DFT results

SnO2 [Pnma]; PBEsol; lowest optical phonon at the zone centre (negative if imaginary): 84.10 cm⁻¹
hexagonal-diamond Ge, uniaxial [11̄00] strain of +2%; LDA; lowest optical phonon at the zone centre (negative if imaginary): 48.05 cm⁻¹
Mg2ScWS3O3 [P1]; PBEsol; lowest optical phonon at the zone centre (negative if imaginary): 107.9 cm⁻¹
ordered Mg₀.₂Hg₀.₈Se₀.₂Te₀.₈ [Imm2]; PET-OMat-S (machine-learned potential); lowest optical phonon at the zone centre (negative if imaginary): 19.65 cm⁻¹
Ta₂NiAl₃ [R3̄m]; EAM (force field) (remark: doubtful: it relaxed to a cell whose proportions differ from the given one's by over 8%); lowest optical phonon at the zone centre (negative if imaginary): -49.16 cm⁻¹
ScIn₂Al [I4̄m2]; AM05; lowest optical phonon at the zone centre (negative if imaginary): 87.77 cm⁻¹
LaCoP [I41md]; PBEsol; lowest optical phonon at the zone centre (negative if imaginary): 81.80 cm⁻¹
Ta₂CuPdAl₂ [C2/m]; EAM (force field) (remark: doubtful: it relaxed to a cell whose proportions differ from the given one's by over 8%); lowest optical phonon at the zone centre (negative if imaginary): -61.62 cm⁻¹
C49 TiSi₂ [Cmcm], +2% equibiaxial strain in (100), other strain components zero; HSE06; lowest optical phonon at the zone centre (negative if imaginary): 192.0 cm⁻¹
AlGaSe₅ [I4̄], under an applied pressure of 1.5 GPa; PBEsol; lowest optical phonon at the zone centre (negative if imaginary): 86.02 cm⁻¹; mean electronic relative permittivity: 11.71; long-wavelength refractive index (mean over directions): 3.423; birefringence (extraordinary less ordinary index): -0.790
Rb₃K₃OSe₂ [Fmm2]; HSE06; lowest optical phonon at the zone centre (negative if imaginary): -37.64 cm⁻¹
ordered GeS₀.₅Te₀.₅ [R3m], under an applied pressure of 2 GPa; r2SCAN+rVV10; lowest optical phonon at the zone centre (negative if imaginary): 69.82 cm⁻¹